DFT results

initial complex formed between HfI4 and PH3 in the gas phase before protolytic cleavage to Hf(PH2)I3 and HI, singlet state
functional: PW6B95-D3(BJ)//ωB97X-D3(BJ)
remark: not checked against measurements
enthalpy relative to the separated reactants at 298 K: -50.3 kJ mol⁻¹

initial complex formed between WBr5 and HCOOH in the gas phase before protolytic cleavage to W(HCOO)Br4 and HBr, spin doublet
functional: PW6B95-D3(BJ)//ωB97X-D3(BJ)
remark: not checked against measurements; strong spin-orbit coupling is left out
enthalpy relative to the separated reactants at 298 K: -69.8 kJ mol⁻¹

product complex of the gas-phase abstraction Rh(EtCp)(CO)2 + O → Rh(cyclo[C(CH2CH2)CHCHCHCH])(CO)2 + OH, multiplicity = 3
functional: PW6B95-D3(BJ)//ωB97X-D3(BJ)
remark: not checked against measurements
enthalpy relative to the separated reactants at 298 K: -76.8 kJ mol⁻¹

the reactant complex of the gas-phase ligand exchange TiHCl3 + AlH3 → TiH2Cl2 + AlH2Cl, singlet
functional: PBE0-D3(BJ)//ωB97X-D3(BJ)
remark: not checked against measurements
enthalpy relative to the separated reactants at 298 K: -133.3 kJ mol⁻¹

initial complex formed between MoO(OH)Cl3 and H2O in the gas phase before protolytic cleavage to MoO(OH)2Cl2 and HCl, singlet state
functional: PW6B95-D3(BJ)//ωB97X-D3(BJ)
remark: not checked against measurements
enthalpy relative to the separated reactants at 298 K: -59.7 kJ mol⁻¹

reactant complex (RC) of Rh(Me-amd)(CO) + HF → RhH(Me-amd)F(CO), a gas-phase oxidative addition, singlet; Me-amd: N,N'-dimethylacetamidinate
functional: ωB97M-V//ωB97X-D3(BJ)
remark: not checked against measurements
enthalpy relative to the separated reactants at 298 K: -41.1 kJ mol⁻¹

reactant complex of the gas-phase ligand exchange TaCp(CO)4 + AlH3 → TaH(CO)4 + AlH2Cp, singlet state
functional: PW6B95-D3(BJ)//ωB97X-D3(BJ)
remark: not checked against measurements
enthalpy relative to the separated reactants at 298 K: -41.1 kJ mol⁻¹

post-reaction complex of the gas-phase protolysis Ti(CH3CH(CH3)O)4 + CH3OH → Ti(CH3CH(CH3)O)3(CH3O) + CH3CH(CH3)OH, singlet state
functional: PBE0-D3(BJ)//ωB97X-D3(BJ)
remark: not checked against measurements
enthalpy relative to the separated reactants at 298 K: -34.0 kJ mol⁻¹